crystal  symmetry  case  functional  remark  result
SnGeC2  P21/m  -  r²SCAN+rVV10  doubtful: it includes the strain energy of another functional's geometry  ΔH_f 0.65 eV/atom
La2YLuO6  No. 156  (11-20) slab, 7.6 Å thick film  DFT-PBE  -  average nearest-neighbor distance ⟨d_NN⟩ 2.211 Å; film thickness t from the outermost nuclear positions 6.043 Å; min. internuclear distance 2.122 Å
HfZrC2  No. 166  Mo(Zr), biaxially strained by +1% in the (0001) plane ({111} in cubic notation), substituted fraction 1/8  AM05  doubtful: it includes the strain energy of another functional's geometry  substitution energy E_sub 2.04 eV
TiZr3S8  No. 166  -  PET-OMat-S (machine-learned potential)  -  volume 22.8 Å3/atom
BeCd3S2Se2  No. 156  neutral V(S) (next to 4 Cd), 32 atoms per supercell, pure elements as reference  DFT-PBEsol  -  formation energy 2.65 eV
In3GaAl2N6  No. 1  -  HSEsol  -  calculated maximum gap around the Fermi energy 2.029 eV; calculated occupied-unoccupied gap 2.029 eV
Nb2MnCoSb2  R3m  -  DFT-PBE  -  lattice parameter a 4.244 Å; lattice constant c 20.59 Å
KYF4  No. 166  (11-20) slab, 4.0 Å thick film  DFT-PBEsol  -  surface energy per unit area 0.30 J/m2
Hf2ZrSnS8  C2/m  -  PET-MAD-S 1.6 (machine-learned potential)  -  Hill shear modulus 28.13 GPa; polycrystalline Young's modulus (Hill) 69.89 GPa; highest Γ-point phonon frequency of the simulation cell 329.6 1/cm; E_mix (ref. HfSnS4 and HfZrS4, both Imma) 5.032 meV atom⁻¹
ZrTaC2  No. 123  -  PW91  -  mean density of states in a window of roughly ±0.4 eV centred on E_F 0.264 states/eV per atom
RuRh  No. 12  -  DFT-PBE  -  min. internuclear distance 2.674 Å
PtSn4  C2/c  neutral Sn vacancy, 30-atom cell, Sn-rich  DFT-r2SCAN  -  formation energy 0.79 eV